Computed values

a shorted capacitor of polar (Pca21) Hf0.5Zr0.5O2 (001) between Ti-ended TiN(111) electrodes, 8 cation planes thick, ordered alloy, rock-salt TiN strained to fit the film, abrupt single-domain model, polarization counted from cubic fluorite, with Pt in place of the metal of the electrode's first plane at its top interface, polarized toward the top interface, at the interface that the polarization points away from
functional: r²SCAN+rVV10
remark: not checked against measurements; an electrode reconstructed
interfacial Hf–Ti contact density (Hf in the film, Ti in the electrode): 13.9 per nm²
minimum distance between Hf in the film and Ti in the electrode: 2.99 angstrom
average Hf–Ti contact length (Hf in the film, Ti in the electrode): 3.50 angstrom